Within PET-OMAD-S (machine-learned potential), Zn4SeO3 (#215) is found to have a mixing enthalpy with respect to F-43m ZnSe and F-43m ZnO of 124.6 meV/atom.